Calculated properties

When the point defect Cr_Ga in monoclinic Ga2O3 (octahedral Ga site, charge state +1, 2 unpaired electrons, no free-carrier scattering, 1×10²⁰ cm⁻³) is calculated with r²SCAN + T-matrix and Boltzmann transport (remark: this method missed its lab check on dopants that give free carriers; the defect's scattering is probably a little low; leaves out scattering by the defect's spin or reorientation; the change in the bonds probably reaches beyond the atoms calculated), the mean phonon-defect scattering rate (1.5 THz) is 2.2 ns⁻¹, the mean phonon-defect scattering rate (2 THz) is 9.9 ns⁻¹, the mean phonon-defect scattering rate (3 THz) is 43 ns⁻¹, the mean phonon-defect scattering rate (4 THz) is 38 ns⁻¹ and the mean phonon-defect scattering rate (6 THz) is 45 ns⁻¹.